First-principles data

formula	space group	case	method	remark	result
strontium iridium oxide Sr₄IrO₆	R-3c	point defect Cd(Ir), 1 of 4 replaced	PBEsol	-	total spin moment ms of the cell 5 μ_B; highest spin moment of any atom 0.769 μ_B
wolframite-type gallium tantalate	-	point defect Re(Ta), 1 of 4 replaced	optB88-vdW	-	total spin moment ms of the cell 2.001 μ_B; highest spin moment of any atom 1.458 μ_B
lithium thallium iron fluoride LiTl₂FeF₆	Fm-3m	neutral point defect Heᵢ, 30-atom simulation cell	PBEsol	-	total spin moment ms of the cell 15 μ_B; highest spin moment of any atom 4.017 μ_B
LiNbO3-type MgTiO3	R3c	P substituting for Mg, 1 in 8	r2SCAN+rVV10	-	total spin moment ms of the cell 1 μ_B; highest spin moment of any atom 0.183 μ_B
MgGeNb₂O₈	Cm	point defect Mo(Nb) (site 2 of 2), 1 of 8 replaced	r2SCAN+D3(BJ)-ATM	-	total spin moment ms of the cell 1 μ_B; highest spin moment of any atom 0.483 μ_B
intermetallic Y₂FeIn₈	Cmmm	point defect Hg(In) (site 2 of 3), 1 of 24 replaced	r²SCAN	doubtful: the cells may be in different spin or electronic states, so their differences needn't come from the stated change	total spin moment ms of the cell 6.73 μ_B
CuBS₂	I-42d	point defect Bi(Cu), 1 of 8 replaced	r²SCAN	doubtful: the moment doesn't fit the electron count, so bands are partly filled on this k-mesh	total spin moment ms of the cell 0.591 μ_B; highest spin moment of any atom 0.104 μ_B
potassium lanthanum tantalum oxide KLa₂TaO₆	R3	neutral point defect Ta(La) (site 2 of 2), 30-atom simulation cell	MS1	doubtful: the moment doesn't fit the electron count, so bands are partly filled on this k-mesh	total spin moment ms of the cell 1.869 μ_B; highest spin moment of any atom 0.795 μ_B
mercury manganese fluoride HgMnF₆	R-3	neutral point defect V(Hg), 32-atom simulation cell	r²SCAN	-	total spin moment ms of the cell 10 μ_B; highest spin moment of any atom 2.566 μ_B
zinc molybdate	P2/c	Zn-site vanadium, 1 of 4 replaced	BEEF-vdW	-	total spin moment ms of the cell 3 μ_B; highest spin moment of any atom 2.017 μ_B
ordered La₂S₀.₅Se₂.₅	Immm	neutral point defect V(Se) (site 1 of 2), 30-atom simulation cell	optB88-vdW	doubtful: the moment doesn't fit the electron count, so bands are partly filled on this k-mesh	total spin moment ms of the cell 0.668 μ_B; highest spin moment of any atom 0.155 μ_B
beta-strontium orthosilicate	P2₁/c	point defect Cd(Si), 1 of 4 replaced	r²SCAN	doubtful: two programs disagree under PBEsol	total spin moment ms of the cell 2 μ_B; highest spin moment of any atom 0.615 μ_B
barium strontium titanium sulfide BaSrTiS₄	P2₁/m	point defect Ag(Sr), 1 of 4 replaced	r²SCAN	-	total spin moment ms of the cell 0.996 μ_B; highest spin moment of any atom 0.205 μ_B
tetragonal lanthanum niobate	-	point defect Zn(Nb), 1 of 10 replaced	r²SCAN	-	total spin moment ms of the cell 3 μ_B; highest spin moment of any atom 0.541 μ_B
3R beta-CuCNS	-	point defect Te(N), 1 of 13 replaced	vdW-DF2	-	total spin moment ms of the cell 1 μ_B; highest spin moment of any atom 0.543 μ_B
ZrTiSe2Te2	-	Ta substituting for Zr in a sheet, 1 in 12	BEEF-vdW	doubtful	total spin moment ms of the cell 1.043 μ_B; highest spin moment of any atom 0.139 μ_B
2H-ScCuO₂	P6₃/mmc	Sc-site vanadium, 1 of 8 replaced	PBEsol	-	total spin moment ms of the cell 2 μ_B; highest spin moment of any atom 1.585 μ_B
zircon lutetium orthovanadate	-	point defect Fe(V), 1 of 6 replaced	LMBJ	-	total spin moment ms of the cell 3 μ_B; highest spin moment of any atom 1.930 μ_B
lithium vanadium nitride LiVN₂	I-42d	neutral vanadium-on-Li antisite defect, 40-atom simulation cell	LDA	doubtful: the moment doesn't fit the electron count, so bands are partly filled on this k-mesh	total spin moment ms of the cell 3.866 μ_B; highest spin moment of any atom 1.452 μ_B
silver vanadium fluoride AgVF₆	R-3	neutral point defect v(F), 32-atom simulation cell	r2SCAN+D3(BJ)-ATM	-	total spin moment ms of the cell 1 μ_B; highest spin moment of any atom 0.764 μ_B
intermetallic Sr₄HgSn₂	R-3m	point defect Bi(Sn), 1 of 8 replaced	HSE12s	doubtful	total spin moment ms of the cell 1 μ_B
fergusonite gadolinium niobate	-	point defect Ta(Nb), 1 of 4 replaced	PBEsol	-	total spin moment ms of the cell 28 μ_B; highest spin moment of any atom 6.873 μ_B
In₄NAs₃	P-4m2	neutral point defect Nᵢ, 32-atom simulation cell	vdW-DF2	doubtful: the moment doesn't fit the electron count, so bands are partly filled on this k-mesh	total spin moment ms of the cell 0.858 μ_B; highest spin moment of any atom 0.282 μ_B
α2-trititanium aluminide	-	point defect Cr(Al), 1 of 6 replaced	vdW-DF-C09	doubtful: the moment doesn't fit the electron count, so bands are partly filled on this k-mesh	total spin moment ms of the cell 2.194 μ_B; highest spin moment of any atom 2.446 μ_B